Calculated properties

RaGa2Te4 in No. 82 by r2SCAN+rVV10 → volume 38 Å³/atom
Cr2CClF in No. 156 by r2SCAN+rVV10 → volume 13 Å³/atom